First-principles data

MgZnO2 (R-3m) (+2% uniaxial strain along [0001]) was studied in DFT (PBEsol), where its energy difference ΔE with respect to the unstrained lattice equals 3.138 meV atom⁻¹ and its uniaxial stress σ (positive in tension) equals 5.523 GPa. TiHfPb₂O₆ (I4/m, No. 87) (-1.6% equibiaxial strain in (001)) was studied in PET-MAD-S 1.6+D3(BJ) (machine-learned potential), where its energy difference ΔE with respect to the unstrained lattice equals 6.223 meV atom⁻¹ and its avg. in-plane stress (+ = tension) equals -4.944 GPa.